Computed values

Calculations on NH3 adsorbed on bare β-Mo2N(001) (coverage 0.69 per nm², intact) with RPBE (remark: the same calculation in r2SCAN+rVV10 missed its lab check; the surface is metastable, as it has a lower form) yield an adsorbate binding energy Eb (more negative = stronger binding) of -0.72 eV.